trigonal Bi1 Br6 Cs2 Li1 in P-3m1 was studied in r²SCAN+rVV10, where its mean atomic volume equals 34.2 Å³/atom. SnS2 in C2/m was studied in a calculation of effective masses (r²SCAN on HSE06+D3's structure, without spin-orbit coupling), where its lowest hole effective mass in any crystal direction equals 0.52 mₑ, its splitting between the top two valence bands at the VBM equals 0.70 eV, its minimum energy separation to the next conduction band for states near the CBM equals 0.74 eV, its minimum splitting between the top two valence bands near the VBM equals 0.36 eV, its splitting between the spin-up and spin-down conduction band minima equals 0.00 eV and its energy separation between the VBM and the opposite-spin valence band edge equals 0.00 eV. KCrHfS4 in P2/m was studied in hybrid DFT (HSE06), where its calculated minimum direct energy gap equals 2.22 eV. tetragonal Ba2 Bi1 Br2 Sb1 in P-4m2 was studied in r²SCAN+rVV10, where its E_form equals -1.73 eV atom⁻¹.